DFT results

Sr3ZrHfTiO9 [Amm2] / MACE-MPA-0 (machine-learned potential) (remark: doubtful: the cell and its end members may not have kept one structure) / energy of mixing from Sr3ZrTi2O9 and Sr3ZrHf2O9 in the Cmmm structure -2.023 meV/atom